* cubic K2ZnZrO4 (space group F-43m, no. 216), at 1.5 gigapascals: PBEsol+U atomic volume 20.3 Å3/atom